Simulation summary

* Li2O [Fm-3m, cubic]: r2SCAN G-modulus 76 GPa, tensile modulus 177 GPa [observed: Young's modulus = 140 GPa (ceramic)]